Simulation summary

We ran r²SCAN on KLiCd2Bi2 (P-3m1) (temperature: 300, doping: 20) and found that its two-signed Seebeck coefficient S (T = 300 K) is 0 uV/K. We ran LDA on Sb4Te2Se (R-3m, rhombohedral) (temperature: 300, doping: 20) and found that its two-signed Seebeck coefficient S (T = 300 K) is 0 uV/K.